Simulation summary

As1 Ga3 In1 N3 [Cm] by LDA -> E_f -0.48 eV per atom
Al1 Fe2 Mn4 Pb1 [I4/mmm] by SevenNet-0 (machine-learned potential) -> E_f 0.19 eV per atom
Ge1 Hf1 Pt1 [Pnma] by HSE06 (remark: doubtful: it includes the strain energy of another functional's geometry) -> E_f -1.07 eV per atom
CuAgCdSiS2Te2 [C2] by r²SCAN -> E_f -0.38 eV per atom
stannite-type Cu2CdSiTe4 by MS1 -> E_f -0.16 eV per atom
Al1 Ga1 N1 P1 [P3m1] by LDA -> E_f -0.66 eV per atom
BaVZnF6 [P312] by r²SCAN -> E_f -3.26 eV per atom
Cu4 Sn1 Zr1 [F-43m] by GGA-PBEsol -> E_f -0.10 eV per atom
KRbLaSbSe4 [P2/m] by MS-B86bl -> E_f -1.24 eV per atom
Ag3 Bi4 Zn1 Zr4 [I4mm] by r²SCAN -> E_f -0.21 eV per atom
Sc2GaN3 [P2/m] by PET-OMAD-S (machine-learned potential) -> E_f -1.41 eV per atom
Rb6 S1 Se1 Te2 [P3] by TM -> E_f -1.04 eV per atom
SnC7 [P-43m] by GGA-PBEsol -> E_f 1.31 eV per atom
Ga2 Ir1 [Fm-3m] by SCAN -> E_f -0.48 eV per atom
ScIr2RhB2 [Cmmm] by optB86b-vdW (remark: doubtful: it includes the strain energy of another functional's geometry) -> E_f -0.62 eV per atom
As5 B2 Ga3 [Imm2] by r²SCAN -> E_f -0.19 eV per atom
Hg1 K2 S1 Se3 Sn1 [Cm] by LDA (remark: doubtful: it includes the strain energy of another functional's geometry) -> E_f -0.69 eV per atom
Li1 Na1 O4 Se1 [I-4] by HSE06 -> E_f -1.45 eV per atom
Ba1 In1 Ni1 [P-6m2] by LDA -> E_f -0.14 eV per atom
Li4 N2 Zn1 [R-3m] by PET-OMat-S (machine-learned potential) -> E_f -0.45 eV per atom
Cd1 Cu2 S2 Se2 Zr1 [Fmm2] by WC (remark: doubtful: it includes the strain energy of another functional's geometry) -> E_f -0.66 eV per atom
ordered Hf0.5Ti0.5Zn [P4mm] by GGA-PBEsol -> E_f -0.15 eV per atom
F1 La1 S1 [R-3m] by r²SCAN -> E_f -3.38 eV per atom
C1 Mg2 N1 V4 [P-3m1] by mBEEF -> E_f -0.41 eV per atom
hexagonal CrSi2 by AM05 (remark: doubtful: it includes the strain energy of another functional's geometry) -> E_f -0.54 eV per atom [measured: formation enthalpy -100.5 kJ/mol (hexagonal, 298 K)]
TaW5 [Cmmm] by MS1 (remark: doubtful: it includes the strain energy of another functional's geometry) -> E_f -0.07 eV per atom
La3 Lu1 S4 [Cmmm] by r2SCAN+SOC -> E_f -2.35 eV per atom
Y2PdRh [P4/mmm] by rev-vdW-DF2 -> E_f -0.89 eV per atom
Al1 Sc1 Sn1 [I4/mmm] by SG4 -> E_f -0.52 eV per atom
Co4 Ga3 Ge1 [P4/mmm] by SevenNet-l3i5 (machine-learned potential) -> E_f -0.27 eV per atom
Bi2 Cd1 Pb1 [I-42d] by SCAN (remark: doubtful: it includes the strain energy of another functional's geometry) -> E_f 0.07 eV per atom
Ag1 Cl6 Cs1 Fr1 Tl1 [F-43m] by PET-MAD-S 1.6 (machine-learned potential) -> E_f -1.53 eV per atom